Computed values

When UNa3I2Br6 (C2/m) is calculated with r2SCAN+U, the electron density of states mass is 7.7 m_e, the effective density of conduction states at 300 K is 5.3e+20 per cm³, the distance to the next conduction band of its spin is 0.00 eV, the distance to the conduction bottom of the other spin is 0.72 eV, the hole mass is 15 m_e and the hole density of states mass is 14 m_e.
When Ag3LiF4 (Pmn2_1) is calculated with r2SCAN, the electron density of states mass is 0.69 m_e, the effective density of conduction states at 300 K is 1.4e+19 per cm³, the distance to the next conduction band is 2.30 eV, the hole mass is 14 m_e, the hole density of states mass is 27 m_e and the effective density of valence states at 300 K is 3.5e+21 per cm³.